r²SCAN+rVV10 gives a sheet of WReS3Te in P21/m (3 layers) a mean nearest-neighbour (NN) spacing of 2.435 angstrom, a z_max − z_min of the atomic positions of 16.71 angstrom and an average interlayer distance d of 6.603 angstrom.
DFT (PBE) gives ZrGeTe4(110) surface in Cmc2_1 (3.8 Å film) a mean nearest-neighbour (NN) spacing of 2.706 angstrom, a z_max − z_min of the slab's atomic positions of 4.489 angstrom and a shortest interatomic distance of 2.625 angstrom.
DFT (PBE) gives a two-dimensional (2D) nanosheet of Hf3SeS4Te a mean nearest-neighbour (NN) spacing of 2.600 angstrom, a z_max − z_min of the atomic positions of 3.505 angstrom, a cell length a of 6.441 angstrom, a lattice constant b of 11.14 angstrom, a mean bond length at the Se site for 3-fold coordination of 2.689 angstrom and a mean bond length at the S site for 3-fold coordination of 2.548 angstrom.
DFT (PBE) gives TiMoC(11-20) surface in P3m1 (7.5 Å film) a mean nearest-neighbour (NN) spacing of 2.057 angstrom, a z_max − z_min of the slab's atomic positions of 5.980 angstrom and a shortest interatomic distance of 1.992 angstrom.
DFT (PBE) gives InPbTe2(11-20) surface in R-3m (9.0 Å film) a mean nearest-neighbour (NN) spacing of 3.007 angstrom, a z_max − z_min of the slab's atomic positions of 7.367 angstrom and a shortest interatomic distance of 2.880 angstrom.
DFT (PBEsol) gives the (100) surface of Sr4As2O in I4/mmm (7.2 Å film) a mean nearest-neighbour (NN) spacing of 2.727 angstrom, a z_max − z_min of the slab's atomic positions of 5.268 angstrom and a shortest interatomic distance of 2.409 angstrom.
DFT (PBE) predicts that the (001) surface of rutile TiO2 in P42/mnm (4.4 Å film) has a mean nearest-neighbour (NN) spacing of 1.880 angstrom, a z_max − z_min of the slab's atomic positions of 2.884 angstrom and a shortest interatomic distance of 1.862 angstrom.
DFT (PBEsol) gives zirconium(IV) oxide(100) surface in Pca2_1 (5.3 Å film) a mean nearest-neighbour (NN) spacing of 2.004 angstrom, a z_max − z_min of the slab's atomic positions of 4.498 angstrom and a shortest interatomic distance of 2.000 angstrom.